crystal & space group & case & theory & remark & V/N [Å^3/atom] \\
\hline
Sc2PBi & No. 194 & +1% biaxial strain in the (11-20) plane & DFT-LDA & doubtful: it relaxed to a cell whose proportions differ from the given one's by over 8% & 21.3 \\
LiScIrP & No. 216 & - & vdW-DF3-opt1 & - & 13.9 \\